monoclinic aluminum telluride (Al2Te3) (space group Cc), (010) face, film thickness 6.3 Å by DFT-PBEsol -> electron affinity χ 4.29 eV
tetragonal Sc3Pd2Zn (space group P4/mmm), (110) face, film thickness 4.7 Å by DFT (LDA) (remark: doubtful: it includes the strain energy of another functional's geometry) -> surface energy γ 1.60 J/m²
Hf2Nb2CN3 (space group P4/mmm), neutral Nb vacancy, 32-atom cell by r²SCAN+rVV10+SOC -> DOS within ~0.4 eV of EF 0.324 states/eV per atom
orthorhombic BaSrGe2 (space group Pmc2_1), (010) face, film thickness 12.5 Å by DFT-PBEsol -> surface energy γ 0.72 J/m²
monoclinic Mg3ZnO4 (space group C2/c), Na on the Mg site (site 2 of 2), on 1 of 12 sublattice sites by DFT-PBEsol -> substitutional energy 4.07 eV
rock-salt titanium nitride by optB88-vdW -> DOS within ~0.4 eV of EF 0.430 states/eV per atom
orthorhombic antimony sulfobromide (SbSBr) (space group Pnma), neutral Sb-on-S antisite defect, pure-element reservoirs, 24-atom supercell by DFT (LDA) (remark: doubtful: it includes the strain energy of another functional's geometry) -> formation energy 1.91 eV
orthorhombic WMoSSe3 (space group Pmm2), Sb on the S site, on 1 of 8 sublattice sites by DFT-PBEsol (remark: doubtful) -> net spin magnetisation per cell 0.184 μ_B, largest local spin magnetic moment μ_spin 0.045 μ_B
trigonal CsPbTlCl6 (space group P312) by DFT-HSE06 -> calculated band gap 3.21 eV
cubic CuAlGe (space group F-43m), (110) face, film thickness 4.1 Å by DFT-PBEsol -> DOS within ~0.2 eV of EF 0.301 states/eV per atom
rhombohedral NbAu2Ag (space group R3m), (11-20) face, film thickness 5.8 Å by DFT-HSE06 (remark: doubtful: it includes the strain energy of another functional's geometry) -> surface energy γ 1.26 J/m²
tetragonal Zr2ZnIn (space group I4/mmm), (100) face, film thickness 10.8 Å by r²SCAN+SOC (remark: doubtful: it includes the strain energy of another functional's geometry) -> surface energy γ 1.51 J/m²
tetragonal Ta2VSi2 (space group P4/mbm), (100) face, film thickness 12.9 Å by N12 -> surface energy γ 3.13 J/m²
monoclinic Sc2Zr2N3 (space group C2/m) by r²SCAN+SOC (remark: doubtful: it includes the strain energy of another functional's geometry) -> formation energy per atom -1.79 eV/atom
orthorhombic Mo2Ir3B5 (space group Imm2), neutral interstitial C atom, supercell size: 50 atoms by DFT-HSE06 -> DOS within ~0.4 eV of EF 0.296 states/eV per atom
monoclinic Pt2SSe2Te (space group Pm), neutral missing Se atom (site 4 of 4), supercell size: 24 atoms by r²SCAN+D3(BJ) -> average outward movement of the atoms coordinating the defect site 0.006 Å, maximum displacement of a host atom from its unrelaxed position 0.098 Å
Pb4SeS2 (space group C2/m) by DFT-r2SCAN -> volume 28.3 A^3/atom
tetragonal In2GeS (space group I-42d), (110) face, film thickness 8.5 Å by sX-LDA -> electron affinity χ 4.00 eV
BeHfSi (space group P63/mmc), Ga substituting for Si, 1 in 24 by DFT-r2SCAN (remark: doubtful) -> substitutional energy 0.38 eV
Pd12Sn3Bi (space group P4/mmm) by DFT-r2SCAN -> DOS within ~0.4 eV of EF 0.289 states/eV per atom
triclinic Hf2Zr2C3 (space group P-1) by MACE-MPA-0 (machine-learned potential) -> Voigt–Reuss–Hill shear modulus 116.7 GPa, Young's modulus (Voigt–Reuss–Hill average) 291.4 GPa, Poisson's ratio (Voigt–Reuss–Hill average) 0.248, longitudinal wave velocity of the polycrystalline aggregate 6.100 km/s, transverse wave speed cT in a polycrystalline solid 3.530 km/s, elastic-constant Debye temperature TD 477.6 K
monoclinic Li2B2Se3S (space group C2) by DFT-HSE06 -> volumetric mass density 3.760 g/cm³, average nearest-neighbour interatomic distance 2.104 Å, lattice parameter along the a axis 10.13 Å, lattice parameter b 5.629 Å, length of lattice vector c 5.526 Å, ∠(a, c) of the conventional cell 121.5 deg
monoclinic RuOsTe4 (space group P2/m), (110) face, film thickness 12.8 Å by DFT (LDA) -> ionisation energy 4.70 eV
HgZn3S4 (space group P3m1), (11-20) surface, 3.9 Å film by DFT-HSE06 -> calculated smallest direct gap 3.394 eV
tetragonal Si8C2Sn5Ge (space group I-42m) by DFT-HSE06 -> calculated band gap 0.00 eV
trigonal Nb6Mn3O11 (space group P-3m1) by r²SCAN+rVV10 (remark: not the ground state) -> largest local spin magnetic moment μ_spin 4.349 μ_B
orthorhombic Zn2CdTe3 (space group Cmc2_1), (100) face, film thickness 6.6 Å by HISS -> calculated band gap 3.19 eV
tetragonal UPS (space group P4/nmm), (100) face, film thickness 11.1 Å by DFT-PBEsol -> work function Φ 3.75 eV
monoclinic HfSn3S2Se6 (space group Pm), Te on the S site (next to 3 Sn), on 1 of 8 sublattice sites by r²SCAN+D3(BJ) -> lattice parameter along the a axis 6.576 Å, lattice parameter b 3.781 Å, length of lattice vector c 12.44 Å, mean dopant–neighbour distance over the 3 closest atoms 2.894 Å, lattice volume change on a per-atom basis 1.298 %
monoclinic Ti3MoC4 (space group C2/m) by r²SCAN+D3(BJ) -> DOS within ~0.2 eV of EF 0.308 states/eV per atom
Zr2S3 (space group R-3), (11-20) surface, 12.3 Å film by r²SCAN+SOC -> work function Φ 4.46 eV
orthorhombic YTaN2O (space group Pmc2_1), (010) face, film thickness 10.9 Å by r²SCAN+rVV10 -> ionisation energy 5.14 eV